r2SCAN gives the V_Ge⁰ defect (next to 1 Si and 3 Sn) in ordered Si0.5Ge0.25Sn0.25 (#156) (periodic cell with 36 atoms) an avg. 1NN radial relaxation around the defect (+ outward, − inward) of -0.411 Å and a largest atomic shift in the host crystal of 0.474 Å.
HSE06+D3(BJ) gives the V_Te⁰ defect (3-fold site) in TeAs2 (#164) (periodic cell with 63 atoms) a computed ε(lowest unoccupied) − ε(highest occupied) of 0.000 eV.
SOGGA predicts that the P_Se defect (site 3 of 3) in TiSe3 (#11) (on 1 of 24 sublattice sites) (remark: doubtful: it includes the strain energy of another functional's geometry) has a ΔE_sub of 1.39 eV.
LDA predicts that the Si_Ga defect in In2GaTe3 (#164) (on 1 of 4 sublattice sites) has a N(E) within ~0.4 eV of EF of 0.418 states/eV per atom.
r2SCAN predicts that RbScS2(11-20) surface (#166) (11.4 Å thick layer) has an electron affinity (EA) of 2.29 eV.
HSE06 gives ordered Cd0.2Zn0.8Te (#8) an enthalpy of formation of -0.61 eV per atom.
GAM gives MgGa2GeO6(100) surface (#15) (8.3 Å thick layer) an IP of 7.19 eV.
r2SCAN gives MnFeNi2(11-20) surface (#160) (3.7 Å thick layer) an E_surf of 2.08 J/m^2.
HSE06 gives the S_i⁰ defect in Ca3Sc3ZnS8 (#166) (periodic cell with 60 atoms) a N(E) within ~0.4 eV of EF of 0.224 states/eV per atom.
HSEsol predicts that Ba8ZnGa2(110) surface (#12) (16.4 Å thick layer) has a workfunction of 2.31 eV.
PET-OMat-S (machine-learned potential) predicts that the (11-20) surface of WCr3Al2C2 (P3m1) (7.2 Å film) has an E_surf of 2.53 J/m^2.
BEEF-vdW gives Cu substituting for Zn in Sc2RuZn4 (P4/nmm) (1 in 16) a N(E) within ~0.4 eV of EF of 0.422 states/eV per atom.
optPBE-vdW predicts that the (100) surface of In4AlP4As (I-4m2) (6.2 Å film) has an IP of 5.22 eV.
HSE06 gives AlZn7S5Te3 (#1) (pair in the close arrangement) (remark: doubtful: it includes the strain energy of another functional's geometry) a defect pairing energy (negative when pairing is favourable) of -1.077 eV.
r²SCAN+D3(BJ) gives a two-dimensional (2D) nanosheet of HfSbSe4 (#12) (2L) a N(E) within ~0.2 eV of EF of 0.321 states/eV per atom.
r2SCAN gives BaTiH4 (#166) a length of lattice vector a of 3.535 Å, a c of 19.57 Å, a D_calc of 4.451 g cm⁻³, a ⟨dNN⟩ of 2.029 Å and a closest atom–atom distance of 1.838 Å.
GW (G0W0 from PBEsol) predicts that a neutral Te vacancy (site 1 of 6) in ScSb5Se3Te6 (P1) (30-atom cell) has a computed maximum gap around the Fermi energy of 0.776 eV and a computed ε(lowest unoccupied) − ε(highest occupied) of 0.776 eV.
PET-OMat-S (machine-learned potential) gives Pb2CdSSe2 (I4mm) a cell volume per atom of 27.1 Å³/atom.
BEEF-vdW gives the Zn_Mg defect in MgSn2 (#155) (on 1 of 8 sublattice sites) (remark: doubtful: it includes the strain energy of another functional's geometry) a ΔE_sub of 0.37 eV.
r2SCAN predicts that Ir2PdGa3(110) surface (#123) (6.2 Å thick layer) has an E_surf of 1.54 J/m^2.
r²SCAN+SOC predicts that Rh2AgAu3Zn6 (I4mm) has a N(E) within ~0.4 eV of EF of 0.252 states/eV per atom and a ΔH_mix relative to RhAu2Zn3 (P4/mmm) and RhAg2Zn3 (P4/mmm) of -9.524 meV atom⁻¹.
r2SCAN gives Ca3Ag3AsP2 (P-6) a D_calc of 5.243 g cm⁻³, a ⟨dNN⟩ of 2.774 Å, a length of lattice vector a of 7.095 Å, a c of 4.219 Å, a mean As–neighbor distance (9 nearest neighbors) of 2.933 Å and a mean P–neighbor distance (9 nearest neighbors) of 2.847 Å.
PBEsol gives NbV2 (#194) a B0 of 199 GPa.
HSE06 predicts that Ru2RhAl3(10-10) surface (#164) (10.9 Å thick layer) (remark: doubtful: it includes the strain energy of another functional's geometry) has an E_surf of 2.91 J/m^2.
r2SCAN predicts that ordered InP0.25Sb0.75(11-20) surface (#160) (11.2 Å thick layer) has an IP of 4.87 eV.
PBEsol predicts that the V_Au⁰ defect (10-fold site) in MgAu5As (#123) (28-atom supercell, referenced to the pure elements) has a formation enthalpy of 0.52 eV.
MS-B86bl gives HfTi3Ni2Si4 (#38) an enthalpy of formation of -0.73 eV per atom.
PBEsol gives a neutral C interstitial in Fe3CoSi4 (R3) (32-atom cell) a largest atomic shift in the host crystal of 0.177 Å.
PBEsol predicts that half-Heusler MgCuSb(110) surface (6.5 Å thick layer) has a N(E) within ~0.2 eV of EF of 0.326 states/eV per atom.
PBEsol predicts that HfZrMoO6 (#1) has a length of lattice vector a of 3.297 Å, a lattice constant b of 4.044 Å, a c of 7.873 Å, a D_calc of 7.734 g cm⁻³, a ⟨dNN⟩ of 2.056 Å and a mean Hf–neighbor distance (7 nearest neighbors) of 2.138 Å.
r2SCAN predicts that KTlCdSnTe4(010) surface (#23) (16.8 Å thick layer) has an electron affinity (EA) of 4.28 eV.
r²SCAN+rVV10+SOC predicts that MoPd6Zn (#123) has a N(E) within ~0.4 eV of EF of 0.562 states/eV per atom.